Computed values

We ran transition-state theory on ωB97M-V//r2SCAN+rVV10 on the reaction O-H* + Ru(tmm)(CO)3 → O-Ru(CO)3(tmm·H)* (Ru(tmm)(CO)3 = tricarbonyl(trimethylenemethane)ruthenium) at a full inhibitor layer of 1,2,4-triazole (bound by triazole + OH* → C2H2N3* + H2O; 3.4 per nm²), less one molecule per cell, on amorphous SiO2 with 4.1 OH per nm² (1.45 nm² cell, gas at 10 Pa) (remark: not checked against measurements; one patch of a glass that a learned potential made; the product can fall back, so it assumes a further step that takes 1 s; the slab has a lower form; with estimated vibrations) and found that its log10 of the net rate per site in s⁻¹, ignoring competing reactions (150 °C) is -10.8, its log10 of the net rate per site in s⁻¹, ignoring competing reactions (250 °C) is -10.5 and its log10 of the net rate per site in s⁻¹, ignoring competing reactions (350 °C) is -11.1.